Crystal & Symmetry & Case & Method & Remark & Result \\
\hline
GaAs (gallium arsenide) & - & gallium on the arsenic site adjacent to a vacant arsenic site, charge +2, spin 1/2, about Cs symmetry, nucleus: Ga with 4 As at 2.45 to 2.47 Å, 6.15 Å from the atom with the most spin, mean of 2 alike & r²SCAN on HSE06 geometries & probably depends on the cell's size; the isotropic part lacks core polarization; in a test radical the isotropic part was over 25% off the all-electron value & isotropic hyperfine parameter a(⁶⁹Ga) 20.4 MHz; anisotropic part (A∥ − a_iso)/2 of the ⁶⁹Ga hyperfine interaction 6.58 MHz \\
bond-breaking step that turns adsorbed CH₃C(CH₃)CH₃ into adsorbed CH₃C(CH₂)CH₃ plus hydrogen adatom on Al/Ru-terminated RuAl(110) & - & - & optB88-vdW//rev-vdW-DF2 & the same calculation in rev-vdW-DF2 missed its lab check & intrinsic activation energy of the surface step, from the adsorbed reactant 0.03 eV \\
Ge(111) with a single hydrogen atom chemisorbed on each first-layer germanium atom & - & etch step (*Ge)3Ge(OCH3) + H2O(g) → (*Ge)2Ge(OCH3)(OH) + *GeH (H2O breaking the Ge-Ge back bond), periodic slab with a lateral area of 1.25 nm² & r²SCAN+rVV10 & - & Ge-O distance at the transition state (a bond that the reaction forms) 1.92 Å; Ge-H distance at the transition state (a bond that the reaction forms) 1.72 Å; scissile O–H bond length in the transition structure 1.26 angstrom; TS bond distance of the Ge–Ge bond cleaved in the reaction 3.33 angstrom; lower-bound value of the transition structure's imaginary frequency 841 cm⁻¹ \\
ScF3(100) at its fivefold site & - & ligand transfer F* + TiCl4 → Cl* + TiFCl3, which hands Cl to a top Sc atom (originally bonded to 5 F), 1.62 nm² cell & r²SCAN+rVV10 & this method missed its lab check on barriers; a higher saddle may lie on the way; a lower path may exist & activation energy E_a, referenced to the adsorbed state 0.79 eV; E_TS relative to the separated reactants -0.94 eV; activation energy of the reverse reaction, measured from an intermediate 0.03 eV \\
GaP (gallium phosphide) & - & tin on the phosphorus site, charge +1, spin 1, about C3v symmetry, nucleus: Ga with 4 P at 2.35 to 2.38 Å, 5.98 Å from the atom with the most spin, mean of 6 alike & PBEsol on HSE06 geometries & the ground state is unsure; the isotropic part lacks core polarization & isotropic hyperfine parameter a(⁶⁹Ga) 5.93 MHz; anisotropic part (A∥ − a_iso)/2 of the ⁶⁹Ga hyperfine interaction 2.97 MHz \\
NF₃ on the (111) face of fluorinated bixbyite In₂O₃ with 3.4 bridging F/nm² & - & 0.56 intact molecules per nm² & r²SCAN+rVV10 & at best metastable, as a reacted form is lower in r2SCAN+rVV10 & q_ads (Bader, net) 0.00 e; vacuum energy level shift on adsorption -0.15 eV \\
rutile O₂Ti & No. 136 & aluminum on the titanium site adjacent to an interstitial hydrogen atom, charge +1, spin 1/2, about C1 symmetry, nucleus: O with 1 Al at 1.94 Å and 2 Ti at 2.14 to 2.16 Å, with the most spin & r²SCAN on HSE06 geometries & in a test radical the isotropic part was over 25% off the all-electron value & ¹⁷O Fermi contact term -96.9 MHz; axial component of the ¹⁷O hyperfine tensor, (A∥ − A_iso)/2 -117 MHz \\
the aqueous cleavage of the Ge-F bond of Ge(OH)3-F by HF2⁻ & - & 3 further explicit waters, etchant at 1 mol/L, associative path & B3LYP-D4/C-PCM & this method missed its lab check & Gibbs free energy at 25 °C of the upper point relative to the lower point (points taken from the ωB97M-V barrier) 19.7 kJ/mol \\
the gas-phase protolysis SiHClI2 + HI → SiHI3 + HCl & - & - & PW6B95-D3(BJ)//ωB97X-D3(BJ) & the same calculation in ωB97M-V missed its lab check on activation energies & ΔH‡(298 K) relative to separated reactants on the singlet surface 154.8 kJ/mol \\
Si(110), with one H on each top Si atom & - & etch step (*Si)Si(OH)3 + H2O(g) + H2O(g) → *SiH + H2O(g) + Si(OH)4(g) (H2O breaking the last Si-Si back bond, with a second H2O as the proton's relay; once the site has reacted with 2 H2O), 1.25 nm² cell & rev-vdW-DF2//r²SCAN+rVV10 & not checked against measurements; may include the relief of strain in an etched pit & overall reaction energy (isolated reactants to isolated products) -2.32 eV; ΔE (separated reactants → adsorbed products) -3.01 eV; ΔE_des for removal of both gas-phase products 0.69 eV \\
HfO2 & Pca21 & W on Hf's site, charge 0, spin 1, about C1 symmetry & HSE06 & the electron may be partly the host's own & total hafnium spin population 0.06 electrons; total oxygen spin population 0.41 electrons; total tungsten spin population 1.53 electrons \\
elementary step NH₃* + * → NH₂* + H* on NiAl(100) with Al termination & - & - & r²SCAN+rVV10//rev-vdW-DF2 & not checked against measurements & ΔE_r (each adsorbed species calculated separately) -1.05 eV \\
monolayer ZrSSe on monolayer ZrS₂, S-Zr-Se from the bottom, in the stacking halfway between AbC AbC and AbC BcA & - & atomic planes listed from the bottom, A/B/C for anions, layers strained to share one in-plane unit cell & rev-vdW-DF2 & not checked against measurements & potential step ΔV (upper minus lower vacuum) -17.9 mV \\
amorphous In-Ga-Zn oxide (In:Ga:Zn = 2:1:3) & - & In atom (neighbours O at 2.07, 2.20, 2.25 and 2.36 Å; H at 1.76 Å; nearest metal In at 3.29 Å; 1.76 Å from the defect) at an O vacancy holding two H (charge 0; as two H on metals; the missing O was bonded to 3 In and 1 Zn; nearest metals In at 2.0 Å, Zn at 2.3 Å, In at 2.5 Å, In at 2.5 Å and Zn at 2.6 Å) & HSE06 ΔSCF on r²SCAN geometries & not checked against measurements; a learned potential made the glass & core-electron binding energy shift ΔCEBE of In 3d from the In mean in the defect-free film 0.27 eV \\
MgZn₃Se₄ (magnesium zinc selenide) & No. 215 & bismuth on the zinc site, ordered alloy, under the most favorable growth conditions for the defect, Δμ_Bi = 0 eV and Δμ_Zn = -0.99 eV relative to the elemental phases & r²SCAN with HSE06 band edges + a polaron self-interaction correction & not converged with the cell's size; not checked against measurements & defect formation energy ΔH_D,q (q = 0, E_F = E_V) 1.70 eV \\
corundum (Al₂O₃) & - & carbon on the aluminum site adjacent to chlorine on the oxygen site, charge +1, spin 1/2, about C1 symmetry, nucleus: Cl with 3 Al at 2.13 to 2.27 Å and 1 C at 2.39 Å, part of the defect, 2.39 Å from the atom with the most spin & HSE06 & the sign means little, as η is near 1 & ³⁵Cl quadrupole coupling constant 11.1 MHz; nuclear quadrupole coupling asymmetry η 0.94 \\